DFT results

zircon-type dysprosium arsenate
functional: HSEsol
net magnetic moment μ: 0.83 Bohr magnetons per atom

MnFe3 [P4/mmm]
functional: r2SCAN meta-GGA
net magnetic moment μ: 1.90 Bohr magnetons per atom

K2FeRuO6 [Fm-3m], (1+1) SL
functional: LDA (VWN)
net magnetic moment μ: 0.33 Bohr magnetons per atom

CoNiPdInSb [Pmm2], (1+1) SL
functional: r2SCAN meta-GGA
net magnetic moment μ: 0.17 Bohr magnetons per atom